Calculations on Cd2Fe3RhO8 [R-3m] with r2SCAN+U yield an oxygen evolution overpotential η of 0.75 V, a reaction free energy of the OH* → O* step of 1.98 eV and an OH adsorption free energy of 1.10 eV.